Compound, Symmetry, Method, ω_p [eV], rms band velocity at the Fermi level [×10⁵ m/s], Resistivity–mean free path product (ρλ) [×10⁻¹⁶ Ω m²], Lowest plasma frequency ω_p [eV], Maximum plasma energy ħω_p [eV], ρ_0λ along the best axis [×10⁻¹⁶ Ω m²]
AlZnAg₂, No. 10, DFT (r2SCAN), 7.89, 12.1, 10.1, 7.69, 8.13, 9.69